Simulation summary

Crystal; Space group; Method; Result
Zr9Mo4Ru; P63/mmc, #194; r2SCAN meta-GGA; "plasma frequency ωp 2.27 eV; root-mean-square Fermi velocity 2.32 ×10⁵ m/s; ρλ 24.6 ×10⁻¹⁶ Ω m²; min. plasma freq. 2.19 eV; maximum plasma frequency 2.43 eV; ρλ along the most favorable axis 22.2 ×10⁻¹⁶ Ω m²"
Y12Co6Sn; Im-3, #204; r2SCAN meta-GGA; "Vzz(Y) -4.59 ×10²¹ V/m²; Y-site field-gradient asymmetry parameter 0.34; Vzz(Co) 6.10 ×10²¹ V/m²; Co-site field-gradient asymmetry parameter 0.86; abs(CQ) for Co 61.9 MHz; highest Co NQR frequency 12.2 MHz"